Computed values

amorphous SiO2 with 4.1×10¹⁴ OH/cm², reaction O-H* + Hf(NMe2)4 → O-Hf(NMe2)3* + HNMe2 (Hf(NMe2)4 = tetrakis(dimethylamido)hafnium) at a full inhibitor layer of butyl(dimethylamino)dimethylsilane (bound by SiMe2(nBu)(NMe2) + H* → SiC6H15* + C2H7N; 2.1 per nm²), A = 1.45 nm², P = 10 Pa by transition-state theory on r2SCAN+rVV10 (remark: not checked against measurements; one patch of a glass that a learned potential made; the slab has a lower form; with estimated vibrations) => activation energy from the local Arrhenius slope for gaseous product desorption at 250 °C 0.42 eV, log10 A (s⁻¹) for desorption of the gaseous product at 250 °C 16.8, log10(k_des/s⁻¹) of the gaseous product at 250 °C 12.8